First-principles data

Calculations on Mg3CdZn2O6 (P3m1) (-0.5% uniaxial strain along [11-20]) with SevenNet-l3i5 (machine-learned potential) yield an energy relative to the unstrained cell of 0.107 meV/atom and a uniaxial stress, positive in tension of -0.526 GPa.
Calculations on a sheet of HfSnS2Se2 (+3% uniaxial strain in its plane, at right angles to a shortest lattice vector) with MACE-MPA-0 (machine-learned potential) yield an energy relative to the unstrained cell of 5.559 meV/atom and a uniaxial stress, positive in tension of 1.383 N/m.